Simulation summary

At the transition-state theory on ωB97M-V//r2SCAN+rVV10 level, the reaction O-H* + MoO2Cl2 → O-MoO2Cl* + HCl at a full inhibitor layer of hexamethyldisilazane (bound by SiMe3(NHSiMe3) + H* → SiC3H9* + SiC3H11N; 2.8 per nm²) on a-SiO2 slab with 4.1 surface OH per nm² (in-plane cell area 1.45 nm², pressure of the gas 10 Pa) (remark: not checked against measurements; one patch of a glass that a learned potential made; the slab has a lower form; with estimated vibrations) shows a lg(r_net / s⁻¹) per site, competing pathways excluded, T = 250 °C of -7.4, a lg(r_net / s⁻¹) per site, competing pathways excluded, T = 400 °C of -6.1 and a lg(r_net / s⁻¹) per site, competing pathways excluded, T = 550 °C of -5.1.

At the transition-state theory on ωB97M-V//r2SCAN+rVV10 level, the reaction MeSH → SMe* + H* (by S-H scission, opening one of the surface's Si-N bonds; MeSH = methanethiol) on amorphous Si3N4, surface groups: 4.3 NH2/nm² + 4.3 NH/nm² (in-plane cell area 1.16 nm², pressure of the gas 10 Pa) (remark: r2SCAN+rVV10 missed its lab check on sticking probabilities; its edge-sharing tetrahedra may be unusually reactive; one patch of a glass that a learned potential made; the product can fall back, so it assumes a further step that takes 1 s; the slab has a lower form; with estimated vibrations) shows a lg(r_net / s⁻¹) per site, competing pathways excluded, T = 150 °C of -7.2, a lg(r_net / s⁻¹) per site, competing pathways excluded, T = 250 °C of -8.1, a lg(r_net / s⁻¹) per site, competing pathways excluded, T = 350 °C of -8.8 and a lg(r_net / s⁻¹) per site, competing pathways excluded, T = 450 °C of -9.2.

According to transition-state theory on rev-vdW-DF2//r2SCAN+rVV10, the reaction Ru(EtCp)2 → C14H17Ru* + H* (by C-H scission; Ru(EtCp)2 = bis(ethylcyclopentadienyl)ruthenium) at a full inhibitor layer of hexamethyldisilazane (bound by SiMe3(NHSiMe3) → Si2C6H18N* + ½ H2; 1.9 per nm²) on clean Ru(0001) surface (in-plane cell area 1.57 nm², pressure of the gas 10 Pa) (remark: not checked against measurements; assumes that the H is carried off; with estimated vibrations) has a lg(r_net / s⁻¹) per site, competing pathways excluded, T = 150 °C of -4.3, a lg(r_net / s⁻¹) per site, competing pathways excluded, T = 250 °C of -3.8 and a lg(r_net / s⁻¹) per site, competing pathways excluded, T = 350 °C of -3.4.